First-principles data

According to r²SCAN+rVV10, C40 TaSi2 (P6222) has a magnetic moment of 0.0 μB per atom.

According to RPBE, the (1 0 2) facet of Pd₂ThLaAs₂O₂ (P4mm, #99) (slab: large) has a ΔE_CO* (RPBE) of -0.30 eV.

According to r²SCAN+rVV10, against HSE06's band edges, hydrogen in an interstitial position in GaHgGeI (Pmma, #51) has a ΔE_form(H_i, q = +1) at the VBM of 0.85 eV.

At the HSE06 level, ordered Sn₀.₁Ge₀.₁Si₀.₈ (I4̄, #82) shows a calculated direct gap E_g^dir of 1.77 eV and a calculated E_g^SOC of 1.07 eV.